## Pt5Sn2 [No. 123]
DFT-r2SCAN results
density ρ: 16.39 g cm⁻³
energy relative to the most stable decomposition products: 34 meV atom⁻¹
cohesive energy E_c: 5.38 eV atom⁻¹
electronic DOS g(E_F): 0.18 per eV per atom

## stannite copper magnesium tin sulfide
r2SCAN+rVV10 results
density ρ: 4.06 g cm⁻³
energy relative to the most stable decomposition products: 29 meV atom⁻¹
cohesive energy E_c: 3.96 eV atom⁻¹

## ZrWSi [No. 62]
DFT-PBEsol results
density ρ: 10.15 g cm⁻³
energy relative to the most stable decomposition products: -17 meV atom⁻¹
electronic DOS g(E_F): 0.40 per eV per atom

## Ce4Sb3 [No. 220]
DFT-r2SCAN results
density ρ: 6.88 g cm⁻³
energy relative to the most stable decomposition products: -19 meV atom⁻¹
cohesive energy E_c: 4.61 eV atom⁻¹
electronic DOS g(E_F): 0.47 per eV per atom